First-principles data

We ran rev-vdW-DF2 on CO adsorbed on Ir(111) and found that its shortest C-Ir distance (adsorbate C, surface Ir) is 1.84 Å and its adsorbate C–O bond length is 1.16 Å.